When MgGaN in P4/nmm is calculated with r²SCAN, the size of the Ga NMR quadrupolar coupling CQ is 64.3 MHz, the highest nuclear quadrupole resonance frequency of gallium is 32.1 MHz, the electric field gradient Vzz at N is 3.90 ×10²¹ V/m², the N quadrupolar asymmetry parameter ηQ is 0.00, the size of the N NMR quadrupolar coupling CQ is 1.93 MHz and the highest nuclear quadrupole resonance frequency of nitrogen is 1.45 MHz.
When Ba3Cr2H12 in P-3m1 is calculated with r²SCAN, the largest sphere-integrated spin magnetic moment is 2.08 μB.
When MnPb2Cl6 in P42/mnm is calculated with HSE06, the calculated min. direct gap is 4.38 eV and the bandgap calculated with spin–orbit coupling (SOC) is 3.70 eV.
When Sn2NiLa2 in C2/m is calculated with r²SCAN, the absorptive part of the interband relative permittivity at 3 eV is 12 and the absorptive part of the interband relative permittivity at 5 eV is 7.7.
We ran r²SCAN on AlCo2Gd2 in Immm and found that its size of the Co NMR quadrupolar coupling CQ is 9.54 MHz, its highest nuclear quadrupole resonance frequency of cobalt is 1.86 MHz, its electric field gradient Vzz at Al is 1.58 ×10²¹ V/m², its Al quadrupolar asymmetry parameter ηQ is 0.88, its size of the Al NMR quadrupolar coupling CQ is 5.62 MHz and its highest nuclear quadrupole resonance frequency of aluminum is 1.52 MHz.
When CuPtPdGe in F-43m is calculated with r²SCAN, the density of states at the Fermi level is 0.45 per eV per atom.
We ran r²SCAN on AlRuMnNb in F-43m and found that its ωp is 3.03 eV, its rms Fermi velocity ⟨v_F²⟩^(1/2) is 3.34 ×10⁵ m/s and its electrical resistivity times electron MFP is 18.6 ×10⁻¹⁶ Ω m².
When NpNa5O4 in C2/m is calculated with HSE06, the calculated min. direct gap is 0.66 eV.